Computed values

MgCdC₁₂ (P6/mmm, No. 191) (P = 10 GPa) was studied in PBEsol, where its ΔV/V0 equals -15.91 %.
SnZrWSe₆ (P3m1, No. 156) (P = 2 GPa) was studied in rev-vdW-DF2, where its ΔV/V0 equals -5.229 %.
Within PBEsol, Au₂Ni₂Pd₂InGe (P3m1, No. 156) (P = 6 GPa) is found to have a ΔV/V0 of -3.596 %.
LaScO3 (R-3c) (at 4 GPa) was studied in LDA, where its ΔV/V0 equals -2.151 %.